Simulation summary

[CCSD(T)//ωB97X-D3(BJ)] the gas-phase dissociative electron attachment e⁻ + BEt2Cl → BEtCl⁻ + C2H5 (remark: not checked against measurements): 0 K thermochemical threshold energy = 3.55 eV
[B2GP-PLYP-D3(BJ)//ωB97X-D3(BJ)] dissociative electron attachment to gas-phase GeH2(CO) yielding H⁻ and GeH(CO) (remark: not checked against measurements): 0 K thermochemical threshold energy = 2.16 eV
[r2SCAN-D4//ωB97X-D3(BJ)] the gas-phase dissociative electron attachment e⁻ + Si(OMe)3(StBu) → Si(OMe)2(StBu)⁻ + OCH3 (remark: not checked against measurements): 0 K thermochemical threshold energy = 3.26 eV
[B2GP-PLYP-D3(BJ)//ωB97X-D3(BJ)] dipolar dissociation (DD) channel e⁻ + SiCl2Br → Cl⁻ + [SiClBr]⁺ + e⁻ (gas phase) (remark: not checked against measurements): 0 K thermochemical threshold energy = 8.65 eV
[r2SCAN-D4//ωB97X-D3(BJ)] gas-phase dissociative electron attachment e⁻ + ZrCpBr2 → ZrBr2⁻ + Cp (remark: not checked against measurements; a ground state's spin is unsure): 0 K thermochemical threshold energy = 3.39 eV
[CCSD(T)//ωB97X-D3(BJ)] the gas-phase ion-pair formation e⁻ + SeH(NMe2) → SeH⁻ + NMe2⁺ + e⁻ (remark: not checked against measurements; a ground state's spin is unsure; the ion is taken intact, though it has a lower isomer): 0 K thermochemical threshold energy = 8.87 eV
[r2SCAN-D4//ωB97X-D3(BJ)] gas-phase dissociative electron attachment e⁻ + TeH(SMe) → Te(SMe)⁻ + H (remark: not checked against measurements): 0 K thermochemical threshold energy = 0.62 eV
[ωB97M-V//ωB97X-D3(BJ)] the gas-phase dissociative ionization e⁻ + Zr(OMe)4(OH2) → Zr(OMe)3(OH2) + OCH3⁺ (rearranged) + 2 e⁻ (remark: not checked against measurements): 0 K thermochemical threshold energy = 12.00 eV
[r2SCAN-D4//ωB97X-D3(BJ)] the gas-phase dissociative ionization e⁻ + CoCl(NH2) → Co(NH2) + Cl⁺ + 2 e⁻ (remark: not checked against measurements; an electronic state is unsure): 0 K thermochemical threshold energy = 17.61 eV
[r2SCAN-D4//ωB97X-D3(BJ)] gas-phase EI fragmentation pathway SnBrI + e⁻ → SnBr + I⁺ + 2e⁻ (remark: not checked against measurements): 0 K thermochemical threshold energy = 13.11 eV
[B2GP-PLYP-D3(BJ)//ωB97X-D3(BJ)] gas-phase dissociative electron attachment e⁻ + GeHMeCl → GeMeCl + H⁻ (remark: not checked against measurements): 0 K thermochemical threshold energy = 1.28 eV
[r2SCAN-D4//ωB97X-D3(BJ)] the gas-phase dissociative ionization e⁻ + FeCpCl → FeCl + Cp⁺ + 2 e⁻ (remark: not checked against measurements; a ground state's spin is unsure): 0 K thermochemical threshold energy = 11.99 eV